Task: estimate the r2SCAN+rVV10 result for ZrICl (C2/m).
Answer: ΔEf -1.7 eV per atom